DFT results

MgCd2ZnO4 (Pm, No. 6)
functional: PBE+D4
electron effective mass: 0.14 m_0

LuScTa2O8 (C2, No. 5), -2% biaxial strain in the (001) plane
functional: GGA-PBE
remark: doubtful
electron effective mass: 1.44 m_0

Sn4SSe2Te (Pm, No. 6)
functional: rev-vdW-DF2
electron effective mass: 0.19 m_0

sodium zinc orthosilicate (Pc, No. 7), -1.2% biaxial strain in the (001) plane
functional: GGA-PBE
electron effective mass: 0.42 m_0

LuCuO2 (R-3m, No. 166), at 1.5 GPa
functional: AM05
electron effective mass: 0.62 m_0

AlB3N4 (Imm2), at 6 GPa
functional: PBE+D3
remark: doubtful
electron effective mass: 0.73 m_0

Cs3Cl2Br (Immm), -1.2% uniaxial strain along [100]
functional: r²SCAN
electron effective mass: 0.39 m_0

W3MoS4Se4 (P3m1, No. 156), +2.4% uniaxial strain along [1-100]
functional: PBE+D3(BJ)
remark: doubtful
electron effective mass: 0.63 m_0

magnesium metagermanate (I4/mcm, No. 140), at 2.5 GPa
functional: DFT-LDA
electron effective mass: 0.31 m_0

Pb2HfTiO6 (Fm-3m, No. 225), +2% biaxial strain in the (001) plane, other dimensions held
functional: mBJ
remark: doubtful
electron effective mass: 1.24 m_0

Cs3KRb2Cl3Br3 (Cmm2), +3.6% biaxial strain in the (010) plane, other dimensions held
functional: r²SCAN
electron effective mass: 0.37 m_0

InGaAl2S6 (R3, No. 146)
functional: GGA-PBE
electron effective mass: 0.13 m_0

ZnIn2S2Se2 (Cmm2, No. 35)
functional: GGA-PBE
electron effective mass: 0.14 m_0

GaAl2As3 (I-4m2), +2% uniaxial strain along [001]
functional: PBEsol+D3(BJ)
electron effective mass: 0.32 m_0

ordered Mg0.5Zn0.5O (R-3m, No. 166)
functional: WC
electron effective mass: 0.26 m_0

Sc4AlBN6 (P3m1)
functional: GGA-PBEsol
electron effective mass: 0.39 m_0

AuBiTe2O8 (P2, No. 3)
functional: DFT-LDA
remark: doubtful
electron effective mass: 0.71 m_0

Bi2Te2Se, ultrathin sheet, +1.6% biaxial strain in its plane
functional: PBEsol+D3(BJ)
electron effective mass: 0.09 m_0

WMoS4 (R3m), +1.5% biaxial strain in the (0001) plane
functional: GFN1-xTB (tight binding)
remark: doubtful: it relaxed to a cell whose proportions differ from the given one's by over 8%
electron effective mass: 0.80 m_0

TiGeN2O (Cm), +3% shear strain between [001] and [010]
functional: GGA-PBEsol
remark: doubtful
electron effective mass: 1.45 m_0

lead zirconium oxide (Amm2, No. 38)
functional: DFT-LDA
electron effective mass: 0.33 m_0

CdSn3O4 (P4mm, No. 99)
functional: rev-vdW-DF2
electron effective mass: 0.95 m_0

Cd2SnGeO6 (R3), +1% biaxial strain in the (0001) plane, other dimensions held
functional: GGA-PBE
electron effective mass: 0.13 m_0

PbGeO2 (P4/nmm)
functional: DFT-LDA
electron effective mass: 0.36 m_0